{"formula": "formation of cyclo[C(CCH2)CHCH(O)CHCH]* and H* from cyclo[C(CCH3)CHCH(O)CHCH]* on the Ru(10-11) facet", "xc": "optB88-vdW//rev-vdW-DF2", "remark": "the same calculation in rev-vdW-DF2 missed its lab check", "activation energy from the adsorbed reactant [eV]": 0.40}